Simulation summary

* monoclinic C17H13N3OS (space group P21/m): r2SCAN+rVV10 hole mass (at 2° from c) 0.71 m_e, hole mass (along b) 1.8 m_e, hole mass (at 2° from the normal to the bc plane) 26 m_e
* KYCu2O4 (space group P4/mmm): DFT (r2SCAN) hole mass (in the ab plane) 0.33 m_e
* monoclinic NpSr2Cs3O6 (space group C2/m): DFT (r2SCAN) hole mass (at 9° from the normal to the bc plane) 28 m_e, hole mass (along b) 30 m_e
* monoclinic CsAuSe2O8 (space group C2/m): DFT (r2SCAN) hole mass (along b) 1.8 m_e